DFT results

o-hafnium(IV) oxide (No. 29), complex formed by substitutional fluorine on the oxygen site and substitutional scandium on the hafnium site, charge +1, spin 1/2, on the O site with 3 Hf at a mean 2.10 Å, about C1 symmetry, nucleus: Sc with 6 O at 2.08 to 2.27 Å and 1 F at 2.15 Å, part of the defect, 2.27 Å from the atom with the most spin / r2SCAN on HSE06 geometries (remark: not checked against measurements; a lower, rearranged state exists; the electron may be partly the host's own) / quadrupole coupling eQVzz/h of ⁴⁵Sc 17.5 MHz